r2SCAN on r2SCAN+rVV10 geometries predicts that reacted GaCl3 (split into ClGa (on Ru) and 2 × Cl (on Ru)) on 0.25 ML O(hcp)/Ru(0001)-(2×2) (adsorbed at a surface density of 0.99 × 10¹⁴ per cm²) (remark: other products may be lower) has an electron work function (EWF) with adsorbate of 5.42 eV.